Within r2SCAN + harmonic transition-state theory, O migration by the interstitial mechanism in TiSi (Pnma) (in the fastest direction, along [010], under 1 bar each of H2O and H2, as if the solution stayed dilute and no compound formed) (remark: not checked against measurements) is found to have a log10 of the permeability in atoms/(m s) (100 °C) of -2.4, a log10 of the permeability in atoms/(m s) (400 °C) of 7.6 and a log10 of the permeability in atoms/(m s) (800 °C) of 12.4. Cl migration by the interstitial mechanism in NiAl (Pm-3m) (under 1 bar each of HCl and H2, as if the solution stayed dilute and no compound formed) was studied in r2SCAN + harmonic transition-state theory (remark: not checked against measurements; the small cell strains the interstitial, raising its energy; the small cell strains the saddle, raising its energy), where its log10 of the permeability in atoms/(m s) (100 °C) equals -77.5, its log10 of the permeability in atoms/(m s) (400 °C) equals -35.2 and its log10 of the permeability in atoms/(m s) (800 °C) equals -15.5.